DFT results

Formula; Space group; Case; Theory; Result
tetragonal SnZnNiFe; P4mm, no. 99; -; PBE; volume per atom 14.6 A^3/atom
ScHf4N5; I4/m; -3% uniaxial strain along [110]; PBE; "electronic density of states near the Fermi level (within about 0.2 eV) 0.267 states/eV per atom; strain energy per atom 15.21 meV atom⁻¹; uniaxial stress (+ tensile, − compressive) -14.24 GPa"